## La5Ru3Ga2 (I213), Zn substituting for Ga, 1 in 8
r2SCAN results
substitutional energy: 0.6 eV

## LaScPd2 (P4/mmm), (110) face, film 4.8 angstroms in thickness
r2SCAN results
workfunction: 2.8 eV

## anticotunnite lithium oxide, (010) face, film 6.2 angstroms in thickness
optB88-vdW results
E_vac − E_VBM: 4.0 eV

## Hg3STe2 (Cmc21), (100) face, film 13.4 angstroms in thickness
PBEsol results
E_vac − E_CBM: 4.6 eV

## keithconnite (Pd20Te7), Mn substitutional on Pd (site 3 of 4), 1/20 substitution
PBEsol results
density of states N(E) averaged over approximately E_F ± 0.4 eV: 0.454 states/eV per atom
DOS spin polarization near E_F: -5.13 %
total spin magnetic moment of the cell: 4.298 Bohr magnetons
maximum local spin moment: 4.024 Bohr magnetons

## TiNbVIr (F-43m), (110) face, film 13.1 angstroms in thickness
r²SCAN+SOC results
density of states N(E) averaged over approximately E_F ± 0.2 eV: 0.797 states/eV per atom

## GaAl4P2As3 (I-4m2), (100) surface, 7.9 Å film
HISS results
E_vac − E_CBM: 4.0 eV

## Cu2InGaTe4 (I-42m), Si substituting for Ga, 1 in 4
r2SCAN results
substitutional energy: 1.7 eV

## copper zinc silicon sulfide (Cu2ZnSiS4) (Pmn21), Sn substitutional on Zn, 1/4 substitution
r2SCAN results
substitutional energy: 2.0 eV

## RuPd3SiGe3 (Pm)
vdW-DF-cx results
average volume per atom: 15 Å³/atom

## LuSeO3Cl (Pnma), N substitutional on O (2-fold site), 1/12 substitution
HSE06 results
calculated largest eigenvalue gap in the neighborhood of the Fermi level: 2.965 eV
calculated gap between the highest occupied and lowest unoccupied levels: 2.501 eV
total spin magnetic moment of the cell: 1 Bohr magnetons
maximum local spin moment: 0.573 Bohr magnetons

## Ta4WMo, (110)-cut slab, ~9 Å thick
HSE06 results
workfunction: 4.9 eV